First-principles data

With HSE06 with spin–orbit coupling, we obtain for the junction between InAlN (In fraction 0.3125) and AlGaN (Al fraction 0.875) on GaN(0001) (remark: this method failed a lab check: barrier for holes) a valence band offset Ev(In0.3125Al0.6875N) − Ev(Al0.875Ga0.125N) of 0.238 eV.
Calculations on In0.0625Al0.125Ga0.8125N/In0.1875Al0.8125N on GaN(0001) with HSE06 with spin–orbit coupling (remark: this method failed a lab check: barrier for holes) yield a valence band offset Ev(In0.0625Al0.125Ga0.8125N) − Ev(In0.1875Al0.8125N) of 0.392 eV.
With HSE06 with spin–orbit coupling, we obtain for the junction between InGaN (In fraction 0.1875) and GaN on GaN(10−10) (remark: this method failed a lab check: barrier for holes) a valence band offset Ev(In0.1875Ga0.8125N) − Ev(GaN) of 0.168 eV.
With HSE06 with spin–orbit coupling, we obtain for the junction between ZnCdS (Zn fraction 0.1875) and MgSSe (Se fraction 0.75) on GaAs(001) (remark: the hole barrier from the first layer into the second missed its lab check) a valence band offset Ev(Zn0.1875Cd0.8125S) − Ev(MgS0.25Se0.75) of 0.241 eV.
Calculations on Si0.375Ge0.625/Si0.90625Sn0.09375 on Si(001) with HSE06 with spin–orbit coupling (remark: the electron barrier from the first layer into the second missed its lab check) yield a valence band offset Ev(Si0.375Ge0.625) − Ev(Si0.90625Sn0.09375) of 0.327 eV.
With HSE06 with spin–orbit coupling, we obtain for the junction between SiSn (Sn fraction 0.09375) and SiGe (Ge fraction 0.9375) on Ge(001) (remark: the electron barrier from the first layer into the second missed its lab check) a valence band offset Ev(Si0.90625Sn0.09375) − Ev(Si0.0625Ge0.9375) of -0.442 eV and a calculated bandgap of Si0.90625Sn0.09375 of 0.662 eV.
With HSE06 with spin–orbit coupling, we obtain for In0.125Ga0.875N/In0.1875Al0.8125N on GaN(0001) (remark: this method failed a lab check: barrier for holes) a valence band offset Ev(In0.125Ga0.875N) − Ev(In0.1875Al0.8125N) of 0.493 eV.
Calculations on the junction between InAlN (In fraction 0.375) and GaN on GaN(10−10) with HSE06 with spin–orbit coupling (remark: this method failed a lab check: barrier for holes) yield a valence band offset Ev(In0.375Al0.625N) − Ev(GaN) of -0.131 eV.
Calculations on In0.0625Ga0.9375N/In0.3125Al0.6875N on ZnO(10−10) with HSE06 with spin–orbit coupling (remark: this method failed a lab check: barrier for holes) yield a valence band offset Ev(In0.0625Ga0.9375N) − Ev(In0.3125Al0.6875N) of 0.288 eV.
With HSE06 with spin–orbit coupling, we obtain for In0.125Al0.375Ga0.5N/Al0.25Ga0.75N on GaN(0001) (remark: this method failed a lab check: barrier for holes) a valence band offset Ev(In0.125Al0.375Ga0.5N) − Ev(Al0.25Ga0.75N) of 0.014 eV.
With HSE06 with spin–orbit coupling, we obtain for the junction between InAlN (In fraction 0.3125) and InGaN (In fraction 0.1875) on GaN(0001) (remark: this method failed a lab check: barrier for holes) a valence band offset Ev(In0.3125Al0.6875N) − Ev(In0.1875Ga0.8125N) of -0.373 eV.
Calculations on the junction between GaN and InAlN (In fraction 0.1875) on In0.1875Al0.8125N(0001) with HSE06 with spin–orbit coupling (remark: this method failed a lab check: barrier for holes) yield a valence band offset Ev(GaN) − Ev(In0.1875Al0.8125N) of 0.383 eV.
With HSE06 with spin–orbit coupling, we obtain for the junction between InAlN (In fraction 0.3125) and GaN on ZnO(0001) (remark: this method failed a lab check: barrier for holes) a valence band offset Ev(In0.3125Al0.6875N) − Ev(GaN) of -0.244 eV.
Calculations on the junction between LaAl0.5Lu0.5O3 and KTa0.75Nb0.25O3 on KTa0.75Nb0.25O3(001) with a dielectric-dependent hybrid with spin–orbit coupling (remark: the hole barrier from the first layer into the second missed its lab check) yield a valence band offset Ev(LaAl0.5Lu0.5O3) − Ev(KTa0.75Nb0.25O3) of 0.059 eV.
Calculations on the junction between AlGaN (Al fraction 0.0625) and InAlN (In fraction 0.1875) on GaN(10−10) with HSE06 with spin–orbit coupling (remark: this method failed a lab check: barrier for holes) yield a valence band offset Ev(Al0.0625Ga0.9375N) − Ev(In0.1875Al0.8125N) of 0.334 eV.
Calculations on the junction between In0.25Al0.5625Ga0.1875N and AlGaN (Al fraction 0.4375) on GaN(0001) with HSE06 with spin–orbit coupling (remark: this method failed a lab check: barrier for holes) yield a valence band offset Ev(In0.25Al0.5625Ga0.1875N) − Ev(Al0.4375Ga0.5625N) of 0.138 eV.